First-principles data

InPd2F8 (C2/m, No. 12), +0.5% uniaxial strain along [010] by rMS-RPBEl => electronic DOS in a window of about ±0.4 eV centered on the Fermi energy 0.219 states/eV per atom
ZnMgO2 (P-4m2, No. 115), at 20 GPa by HLE16 => calculated bandgap energy 3.8 eV [experimental value: Mg0.5Zn0.5O (alloy): band gap = 4.5 eV (film)]
AlIn3PAs3 (R3m, No. 160) by LDA => cell volume per atom 26 Å^3/atom
VTi2SiC4 (P3m1) by OFR2 => cell volume per atom 12 Å^3/atom
CsBrCl2 (cesium dichlorobromide) (R-3m, No. 166) by vdW-DF-cx => bulk modulus B 13 GPa
Ga7N3SbAs3 (R3, No. 146) by r2SCAN => E_form -0.2 eV per atom
InTi2B6 (R-3m, No. 166) by PET-OMat-S (machine-learned potential) => bulk modulus B 202 GPa
Sn7Si (R3m, No. 160) by PBEsol (remark: without LO-TO splitting) => maximum zone-center phonon frequency (no LO-TO splitting) 310 1/cm
SnBr2I2 (C2/c, No. 15), at 4.5 GPa by revPBE0 => calculated bandgap energy 3.2 eV
Y2C3N6 (C2/m, No. 12), -4.5% biaxial strain in the (001) plane, other dimensions held by HSE06 => calculated minimum vertical band gap 3.676 eV, ΔE vs. the undeformed cell 35.71 meV atom⁻¹, half-trace of the in-plane stress tensor (compression negative) -11.00 GPa
MgCd3S4 (P3m1), +3% uniaxial strain along [0001] by PET-OMAD-S+D3(BJ) (machine-learned potential) => ΔE vs. the undeformed cell 4.085 meV atom⁻¹, uniaxial stress (+ tensile, − compressive) 1.931 GPa
AlGaZn2Ca (Imm2, No. 44) by LDA => electronic DOS in a window of about ±0.2 eV centered on the Fermi energy 0.356 states/eV per atom
Zn3Al (P63/mmc) by r2SCAN => cell volume per atom 15 Å^3/atom
HfNi2Cu (I4/mmm) by MACE-MPA-0 (machine-learned potential) => E_form -0.4 eV per atom
InNi2Zn (Pmm2, No. 25), on the lattice of ZnPt2In by PBEsol => lowest Γ-point phonon frequency excluding acoustic modes (imaginary reported as negative) 34.58 1/cm
AgPtCd2 (P4/mmm, No. 123), on the lattice of Mg2PtAg by WC (remark: doubtful) => average electron speed at the Fermi level 8.545 10⁵ m/s